DFT results

PET-OMat-S (machine-learned potential) predicts that CoRhAl [P3m1] has an elastic constant C44 of 80.75 GPa, a Poisson's ratio (Hill average) of 0.280, a longitudinal speed of sound in a polycrystal of 5.925 km/s, a transverse speed of sound in a polycrystal of 3.276 km/s and an elastic Debye temperature of 457.5 K.
PET-MAD-S 1.6 (machine-learned potential) gives Li2PbF6 [P321] an elastic constant C44 of 19.58 GPa, a Poisson's ratio (Hill average) of 0.297, a longitudinal speed of sound in a polycrystal of 3.644 km/s, a transverse speed of sound in a polycrystal of 1.958 km/s and an elastic Debye temperature of 285.5 K.
Stillinger-Weber (force field) gives Hg2Cd5S4Se3 [R3m] an elastic constant C44 of 28.63 GPa, a Poisson's ratio (Hill average) of 0.271, a longitudinal speed of sound in a polycrystal of 4.092 km/s, a transverse speed of sound in a polycrystal of 2.293 km/s and an elastic Debye temperature of 256.1 K.
MACE-MPA-0 (machine-learned potential) predicts that Ba2LuTaO6 [P4/mmm] has an elastic constant C44 of 69.91 GPa, a Poisson's ratio (Hill average) of 0.250, a longitudinal speed of sound in a polycrystal of 5.599 km/s, a transverse speed of sound in a polycrystal of 3.232 km/s and an elastic Debye temperature of 431.2 K.
MACE-MPA-0 (machine-learned potential) gives Sc3As2Bi [P6_3/mmc] an elastic constant C44 of 62.61 GPa, a Poisson's ratio (Hill average) of 0.250, a longitudinal speed of sound in a polycrystal of 4.761 km/s, a transverse speed of sound in a polycrystal of 2.749 km/s and an elastic Debye temperature of 321.4 K.
PET-MAD-S 1.6 (machine-learned potential) predicts that Sr2PtLi [R3m] has an elastic constant C44 of 8.12 GPa, a Poisson's ratio (Hill average) of 0.284, a longitudinal speed of sound in a polycrystal of 2.876 km/s, a transverse speed of sound in a polycrystal of 1.579 km/s and an elastic Debye temperature of 163.5 K.
r2SCAN meta-GGA gives CaZn [Pm-3m] an elastic constant C44 of 33.05 GPa, a Poisson's ratio (Hill average) of 0.224, a longitudinal speed of sound in a polycrystal of 4.408 km/s, a transverse speed of sound in a polycrystal of 2.628 km/s and an elastic Debye temperature of 298.7 K.
PET-OMat-S (machine-learned potential) predicts that SrLa3Mg4 [P4/mmm] has an elastic constant C44 of 27.77 GPa, a Poisson's ratio (Hill average) of 0.283, a longitudinal speed of sound in a polycrystal of 3.556 km/s, a transverse speed of sound in a polycrystal of 1.958 km/s and an elastic Debye temperature of 203.7 K.
PET-OMAD-S (machine-learned potential) predicts that HfZr2Ag3 [I4/mmm] has an elastic constant C44 of 63.61 GPa, a Poisson's ratio (Hill average) of 0.363, a longitudinal speed of sound in a polycrystal of 3.897 km/s, a transverse speed of sound in a polycrystal of 1.807 km/s and an elastic Debye temperature of 227.6 K.
PET-MAD-S 1.6+D3(BJ) (machine-learned potential) predicts that CsNa2VSe4 [I-42m] has an elastic constant C44 of 4.75 GPa, a Poisson's ratio (Hill average) of 0.343, a longitudinal speed of sound in a polycrystal of 2.989 km/s, a transverse speed of sound in a polycrystal of 1.461 km/s and an elastic Debye temperature of 155.9 K.
PET-OMAD-S+D3(BJ) (machine-learned potential) predicts that In2Al4As3Sb3 [P3m1] has an elastic constant C44 of 22.91 GPa, a Poisson's ratio (Hill average) of 0.303, a Vickers hardness (empirical estimate) of 3.934 GPa, a longitudinal speed of sound in a polycrystal of 4.385 km/s, a transverse speed of sound in a polycrystal of 2.330 km/s and an elastic Debye temperature of 259.2 K.
MACE-MPA-0 (machine-learned potential) gives WFe3Ni4 [I4/mmm] an elastic constant C44 of 139.5 GPa, a Poisson's ratio (Hill average) of 0.279, a longitudinal speed of sound in a polycrystal of 5.890 km/s, a transverse speed of sound in a polycrystal of 3.260 km/s and an elastic Debye temperature of 476.8 K.
DFT (PBEsol) predicts that Mn6AlGe [P-6m2] (remark: not the ground state) has an elastic constant C44 of 32.22 GPa and a largest spin moment on one atom of 1.322 μB.
PET-OMat-S (machine-learned potential) gives Sc2MnAgC [P4/mmm] (remark: not the ground state) an elastic constant C44 of 51.75 GPa, a Poisson's ratio (Hill average) of 0.224, a longitudinal speed of sound in a polycrystal of 5.742 km/s, a transverse speed of sound in a polycrystal of 3.425 km/s and an elastic Debye temperature of 449.5 K.
MACE-MPA-0 (machine-learned potential) gives CaAl2S4 [I422] an elastic constant C44 of 25.65 GPa and a Poisson's ratio (Hill average) of 0.313.
PET-OMat-S (machine-learned potential) predicts that La6InSn2 [P-62m] has an elastic constant C44 of 20.35 GPa, a Poisson's ratio (Hill average) of 0.359, a longitudinal speed of sound in a polycrystal of 2.874 km/s, a transverse speed of sound in a polycrystal of 1.349 km/s and an elastic Debye temperature of 139.6 K.